| Compound | Symmetry | Case | Method | Remark | Result | measured |
|---|---|---|---|---|---|---|
| Ca<sub>3</sub>Cu<sub>2</sub> | Immm | - | PET-OMAD-S (machine-learned potential) | - | energy of formation 0.0 eV per atom | - |
| Cl<sub>4</sub>Ga<sub>3</sub>O<sub>4</sub>Tl | Fmm2 | - | HSE06+D3(BJ) | - | calculated band gap 3.9 eV | - |
| CdHg<sub>4</sub>S<sub>5</sub> | R3m | - | PBEsol | - | elastic constant C44 13.85 GPa; Poisson's ratio (Hill average) 0.378; longitudinal speed of sound in a polycrystal 3.403 km/s; transverse speed of sound in a polycrystal 1.506 km/s; elastic Debye temperature 172.5 K | - |
| CaN<sub>3</sub>Ti<sub>2</sub> | Immm | - | r2SCAN | - | lattice constant a 3.327 Å; lattice constant b 4.155 Å; lattice constant c 10.29 Å; density 4.153 g/cm³; mean distance to the nearest neighbour 2.080 Å | - |
| F<sub>4</sub>LiRh | Cmmm | - | HSE06 | doubtful: two programs disagree under PBEsol | longest distance from F to its first shell of neighbours 2.240 Å | - |
| AlCu<sub>2</sub>GaI<sub>8</sub> | C2 | - | HSE06 | - | volume 40 Å³ per atom | - |
| AsCaSn<sub>2</sub> | P4/mmm | - | PBEsol | without LO-TO splitting | top optical phonon 184 cm⁻¹ | - |
| BaSe<sub>4</sub>W | I4<sub>1</sub>/a | - | evGW0@PBEsol | - | calculated band gap 2.2 eV | - |
| zirconium nitride | P6<sub>3</sub>/mmc | - | PBEsol | - | elastic Debye temperature 668.7 K | ZrN (B1, Fm-3m): Debye temperature 515 K (calorimetric, computed per mole of metal atoms, not per mole of all atoms, low-temperature specific heat) |
| RbCdBiF6 | P312 | - | PET-MAD-S 1.6 (machine-learned potential) | - | elastic constant C44 10.82 GPa; Poisson's ratio (Hill average) 0.357; longitudinal speed of sound in a polycrystal 2.773 km/s; transverse speed of sound in a polycrystal 1.307 km/s; elastic Debye temperature 159.0 K | - |
| InGa3P3As | R3m | - | GFN1-xTB (tight binding) | - | volume 23 Å³ per atom | - |
| B19 TiPt | Pmma | - | vdW-DF3-opt1 | - | density of states within about 0.2 eV of the Fermi level 1.002 states/eV per atom; mean Fermi velocity 3.407 10⁵ m/s | - |
| C<sub>3</sub>Si<sub>2</sub>Ti | I-4m2 | [001] axis strained uniaxially by +0.75% | HSE06 | - | calculated band gap 1.7 eV | - |
| CuHf<sub>2</sub>Zr<sub>3</sub> | P4/mmm | - | PBEsol | - | elastic constant C33 143.7 GPa; elastic constant C44 62.70 GPa; Drude plasma energy (mean over directions) 4.102 eV; Drude plasma energy (in the basal plane) 4.512 eV; Drude plasma energy (along c) 3.125 eV; resistivity times mean free path, ρλ (mean over directions) 10.94 10⁻¹⁶ Ω m² | - |
| CdSe<sub>3</sub>TeZn<sub>3</sub> | P3m1 | - | PBEsol | - | lowest optical phonon at the zone centre (negative if imaginary) 26.76 cm⁻¹ | - |
| Cd<sub>6</sub>S<sub>4</sub>SeTe | Cm | - | r2SCAN | - | mean electron mass 0.13 electron masses | - |
| CdMg<sub>2</sub>SeTe<sub>2</sub> | I-4m2 | - | r2SCAN | - | density 4.340 g/cm³; mean distance to the nearest neighbour 2.707 Å; lattice constant a 4.498 Å; lattice constant c 18.73 Å; mean distance from the Mg site to its 4 nearest neighbours 2.700 Å | - |
| AsGa<sub>2</sub>O<sub>8</sub>Ta | Cmmm | - | PBEsol | doubtful | mean electronic relative permittivity 5.125; long-wavelength refractive index (mean over directions) 2.264 | - |
| As<sub>4</sub>Ba<sub>3</sub>Pd | Immm | - | PBEsol | - | bulk modulus 50 GPa | - |
| Au<sub>3</sub>F<sub>2</sub>S | Immm | [100] axis strained uniaxially by +2.4% | vdW-DF2 | - | density of states within about 0.2 eV of the Fermi level 0.299 states/eV per atom; energy relative to the unstrained cell 1.389 meV/atom; uniaxial stress, positive in tension 0.982 GPa | - |
| dicobalt boride | I4/mcm | - | r2SCAN | - | density 8.289 g/cm³; mean distance to the nearest neighbour 2.116 Å; lattice constant a 4.920 Å; lattice constant c 4.260 Å; mean distance from Co to its 15 nearest neighbours 2.452 Å | density 8100 kg/m³, or 8.1 g/cm³, a = 5.006, c = 4.212 Å (tetragonal) |
| Br1 C1 I1 P2 Sr2 | Cm, no. 8 | - | r2SCAN | - | static permittivity 9 | - |
| BaSn2Ge2 | I4/mmm | - | r2SCAN | - | density of states within about 0.2 eV of the Fermi level 0.372 states/eV per atom; Drude plasma energy (mean over directions) 4.856 eV; Drude plasma energy (in the basal plane) 5.392 eV; Drude plasma energy (along c) 3.551 eV; resistivity times mean free path, ρλ (mean over directions) 18.55 10⁻¹⁶ Ω m²; resistivity times mean free path, ρλ (in the basal plane) 15.66 10⁻¹⁶ Ω m² | - |
| Cu<sub>3</sub>SbZn<sub>2</sub> | P-3m1 | - | SevenNet-l3i5 (machine-learned potential) | - | energy of formation 0.0 eV per atom | - |